First-principles data

In3GaSe3S (space group P3m1) (biaxially strained by -0.5% in the (0001) plane) was studied in PBE+D3(BJ), where its hole effective mass (harmonic mean over directions) equals 0.176 m0, its total energy per atom referenced to zero strain equals 0.384 meV/atom and its half-trace of the in-plane stress tensor (compression negative) equals -0.432 GPa.

ordered Ga0.375Al0.625As (space group P3m1) (biaxially strained by +2.4% in the (11-20) plane) was studied in LDA, where its hole effective mass (harmonic mean over directions) equals 0.149 m0, its total energy per atom referenced to zero strain equals 12.34 meV/atom and its half-trace of the in-plane stress tensor (compression negative) equals 3.609 GPa.

monoclinic zirconia (space group P21/c) (biaxially strained by +3% in the (001) plane, cell otherwise fixed) was studied in PBEsol (remark: doubtful), where its hole effective mass (harmonic mean over directions) equals 2.424 m0.

ZnZrI6 (space group R3) (shear strain of +4.5% between the [11-20] and [1-100] directions) was studied in LDA, where its hole effective mass (harmonic mean over directions) equals 0.546 m0, its total energy per atom referenced to zero strain equals 2.546 meV/atom and its τ equals 0.536 GPa.

AlGa3O6 (space group R3) (+1.5% biaxial strain in the (0001) plane) was studied in PBE, where its hole effective mass (harmonic mean over directions) equals 1.623 m0, its total energy per atom referenced to zero strain equals 5.817 meV/atom and its half-trace of the in-plane stress tensor (compression negative) equals 6.554 GPa.

Within PBE+U, Sr3ZrTi2O9 (space group Cmmm) is found to have a hole effective mass (harmonic mean over directions) of 1.234 m0.

Within PBEsol+D3, Al2InN3 (space group P-3m1) (biaxially strained by +2% in the (0001) plane) is found to have a hole effective mass (harmonic mean over directions) of 0.806 m0.

Y2ScAlO6 (space group P-6m2) (under an applied pressure of 3 GPa) was studied in MS2, where its hole effective mass (harmonic mean over directions) equals 1.413 m0.

Within GLLB-SC, Mg2GeSiN4 (space group Pc) is found to have a hole effective mass (harmonic mean over directions) of 1.977 m0.

Within RPBE, ordered Sn0.25Ge0.75O2 (space group C2/m) (+1% uniaxial strain parallel to [001]) is found to have a hole effective mass (harmonic mean over directions) of 1.445 m0.

Pb3Sn2TiO9 (space group Pm) was studied in PBEsol, where its hole effective mass (harmonic mean over directions) equals 0.813 m0.

Zn2NCl (space group P3m1) was studied in rSCAN (remark: doubtful: the gap is so narrow that the bands may be inverted), where its hole effective mass (harmonic mean over directions) equals 0.180 m0.

Within PBE, InLiMoO4 (space group Cm) is found to have a hole effective mass (harmonic mean over directions) of 1.336 m0.

ordered Sn0.2Si0.8C (space group P3m1) was studied in GLLB-SC, where its hole effective mass (harmonic mean over directions) equals 0.589 m0.

Within PBEsol, sodium metasilicate (space group Cmc21) (biaxially strained by -1% in the (010) plane) (remark: doubtful) is found to have a hole effective mass (harmonic mean over directions) of 3.161 m0.

AuBiF4 (space group Cmmm) was studied in revTPSS (remark: doubtful), where its hole effective mass (harmonic mean over directions) equals 2.579 m0.

BST50 (space group P4/mmm) (biaxially strained by -0.75% in the (100) plane) was studied in PBE (remark: doubtful), where its hole effective mass (harmonic mean over directions) equals 1.100 m0.

SnSi2C3 (space group Cm) (biaxially strained by -0.75% in the (001) plane) was studied in PBE, where its hole effective mass (harmonic mean over directions) equals 0.458 m0, its total energy per atom referenced to zero strain equals 1.918 meV/atom and its half-trace of the in-plane stress tensor (compression negative) equals -3.376 GPa.

InAl5P6 (space group Pmm2) was studied in PBE, where its hole effective mass (harmonic mean over directions) equals 0.448 m0.

Within PBE, HfZr2TiO8 (space group C222) (biaxially strained by -2% in the (001) plane) (remark: doubtful) is found to have a hole effective mass (harmonic mean over directions) of 2.588 m0.

Rb6ClBr5 (space group C2/m) was studied in PBEsol (remark: doubtful), where its hole effective mass (harmonic mean over directions) equals 1.155 m0.

Within PBE, KBiTe2 (space group R-3m) (biaxially strained by -0.8% in the (0001) plane) (remark: doubtful) is found to have a hole effective mass (harmonic mean over directions) of 1.117 m0.

Pb2MgS2Se (space group P-3m1) was studied in PBEsol (remark: doubtful: the gap is so narrow that the bands may be inverted), where its hole effective mass (harmonic mean over directions) equals 0.233 m0.

ScGa2BP4 (space group Pm) was studied in LDA, where its hole effective mass (harmonic mean over directions) equals 0.681 m0.